Formula & Method & Nearest surface Cu distance from adsorbate Al [Å] & Shortest adsorbate-surface Al-Al bond length [Å] & Intra-adsorbate Al–N bond length [Å] & Longest C–N bond in the adsorbed species [Å] \\
\hline
Al(N(CH3)3) adsorbed on Al/Cu-terminated θ-CuAl2(101) & rev-vdW-DF2 & 2.50 & 2.70 & 2.11 & 1.49 \\